DFT results

formula & symmetry & theory & result \\
\hline
Ca2LuSe3 & P-3m1 & DFT (r2SCAN) & (ρλ)_max (worst transport axis) 107 ×10⁻¹⁶ Ω m² \\
diiron silicide & P3̄m1 & DFT (r2SCAN) & (ρλ)_max (worst transport axis) 269 ×10⁻¹⁶ Ω m² \\
hafnium zirconium palladium antimonide HfZr₂Pd₄Sb₄ & Pm & DFT (r2SCAN) & (ρλ)_max (worst transport axis) 189 ×10⁻¹⁶ Ω m² \\
Ca2PdBi2 & C2/m & r²SCAN+rVV10 & (ρλ)_max (worst transport axis) 66.5 ×10⁻¹⁶ Ω m² \\
barium yttrium sulfide Ba₂YS₃ & P3̄m1 & r²SCAN+rVV10 & (ρλ)_max (worst transport axis) 78.5 ×10⁻¹⁶ Ω m² \\
Sr3Pd2Ga4 & C2/m & DFT (r2SCAN) & (ρλ)_max (worst transport axis) 27.4 ×10⁻¹⁶ Ω m² \\
palladium phosphide Pd₆P & P2₁/c & DFT (r2SCAN) & (ρλ)_max (worst transport axis) 20.0 ×10⁻¹⁶ Ω m² \\
PtCuZn3Sn2 & P63/mmc & DFT (r2SCAN) & (ρλ)_max (worst transport axis) 25.7 ×10⁻¹⁶ Ω m² \\
Ca₂Ba₂Sb₂F & I4/mmm & r²SCAN+rVV10 & (ρλ)_max (worst transport axis) 82.0 ×10⁻¹⁶ Ω m²; transport spin polarization 68 % \\
Ca2Ga3Sn & Cm & DFT (r2SCAN) & (ρλ)_max (worst transport axis) 26.2 ×10⁻¹⁶ Ω m² \\
intermetallic Ru₂Rh₃ & C2/m & DFT (r2SCAN) & (ρλ)_max (worst transport axis) 5.29 ×10⁻¹⁶ Ω m² \\
intermetallic Sr₂Pt₃Au₄ & Fmmm & DFT (r2SCAN) & (ρλ)_max (worst transport axis) 25.2 ×10⁻¹⁶ Ω m² \\